1. Al₂PbSb₂O₇ [R32]: r2SCAN shear modulus 24 GPa, Young's modulus 65 GPa